1. GeSi3 (space group No. 115), point defect Ba(Ge), chemically ordered alloy: hybrid DFT (HSE06) d_min(Ba–Si), q = 0 3.01 Å, magnitude of the Ba displacement from its lattice site for defect charge 0 1.11 Å, d_min(Ba–Si), q = -1 3.07 Å, magnitude of the Ba displacement from its lattice site for defect charge -1 1.08 Å, d_min(Ba–Si), q = -2 3.08 Å, magnitude of the Ba displacement from its lattice site for defect charge -2 1.06 Å
2. 4H-CSi (space group No. 186), point defect Ba(C), Wyckoff 2b site, 4-fold coordinated by Si, mean neighbour distance 1.88 Å: DFT (r2SCAN) d_min(Ba–Si), q = 0 2.77 Å, magnitude of the Ba displacement from its lattice site for defect charge 0 0.07 Å, d_min(Ba–Si), q = -1 2.75 Å, magnitude of the Ba displacement from its lattice site for defect charge -1 0.07 Å, d_min(Ba–Si), q = -2 2.79 Å, magnitude of the Ba displacement from its lattice site for defect charge -2 0.05 Å